First-principles data

## gas-phase dissociation nOctSH → CH3CH2CH2CH2CH2CH2CH2CHSH + H, parent molecule: 1-octanethiol
r²SCAN-D4//ωB97X-D3(BJ) results
remark: not checked against measurements
D_0: 3.72 eV

## the reactant complex of the gas-phase ligand exchange RhCl(CO)2 + AlH3 → RhH(CO)2 + AlH2Cl, singlet
ωB97M-V//ωB97X-D3(BJ) results
remark: not checked against measurements
H(298 K) − ΣH(free reactants, 298 K): -158.6 kJ/mol

## H-capped Si(111) (one H per first-layer Si) functionalized with 0.9 Cl per nm² by displacement of H, recoil ejection of Cl from the surface, kick along the outward normal to the Cl atom, which has 1 Cl-Si bond to the surface and is outermost, 1.15 nm² cell at 0 K
r²SCAN molecular dynamics results
remark: this method missed its lab check on differences between elements' cohesive energies; from the kinematics of one elastic head-on hit from behind, so not a sputtering threshold
minimum He ion energy needed to transfer the threshold recoil energy: 13.1 eV
minimum Ne ion energy needed to transfer the threshold recoil energy: 5.15 eV
minimum Ar ion energy needed to transfer the threshold recoil energy: 4.78 eV
minimum Kr ion energy needed to transfer the threshold recoil energy: 5.70 eV
minimum Xe ion energy needed to transfer the threshold recoil energy: 7.11 eV
electron energy Ee required to produce the threshold recoil in a head-on elastic collision: 71.9 keV

## the reaction Si2Cl6* → SiCl2SiCl3* + Cl* on Ni/Si-terminated NiSi(111)
rev-vdW-DF2 results
remark: this method missed its lab check
activation energy (Ea) relative to the adsorbed reactant state: 0.41 eV
apparent activation barrier, referenced to the gas-phase reactant: -0.13 eV

## PtAl2 (platinum dialuminide) (Fm-3m), Al_Pt-V_Pt pair
r²SCAN results
remark: this method missed its lab check on diffusion in compounds
effective defect formation energy in the stoichiometric compound at 300 °C: 3.16 eV

## baddeleyite-type hafnium(IV) oxide, arsenic-on-hafnium substitution, charge 0, spin 1/2, about C1 symmetry, nucleus: O with 1 As at 1.79 Å and 2 Hf at 2.13 to 2.18 Å, 1.79 Å from the atom with the most spin
PBEsol on HSE06 geometries results
remark: this charge is never the stable one
isotropic part of the ¹⁷O hyperfine tensor: -24.4 MHz
oxygen-17 anisotropic hyperfine constant b, defined by A∥ = a + 2b: -14.4 MHz
¹⁷O NQCC: -5.69 MHz
local spin population from Voronoi analysis: 0.084 electrons

## V3B2 (P4/mbm), r2SCAN structure
PBEsol results
ballistic conductance per unit area across the (001) plane: 0.713 ×10¹⁵ S/m²
ballistic conductance per unit area across the (100) plane: 0.517 ×10¹⁵ S/m²
ballistic conductance per unit area across the (110) plane: 0.502 ×10¹⁵ S/m²
ballistic conductance per unit area across the (101) plane: 0.653 ×10¹⁵ S/m²
ballistic conductance per unit area across the (111) plane: 0.616 ×10¹⁵ S/m²

## Al(CH2CHCH2)(CH3)* dissociation into Al(CH3)* and CH2CHCH2* on the Al/Ir-terminated IrAl(110) surface
harmonic transition-state theory on optB88-vdW//rev-vdW-DF2 results
remark: the same calculation in rev-vdW-DF2 missed its lab check on barriers
log10 of the forward rate coefficient in s⁻¹ at 200 °C: 10.1
log10 of the forward rate coefficient in s⁻¹ at 300 °C: 10.5
log10 of the forward rate coefficient in s⁻¹ at 400 °C: 10.9
log₁₀(k_−1/s⁻¹), reverse step, per site with θ = 1 for each reacting adsorbate, T = 300 °C: 5.3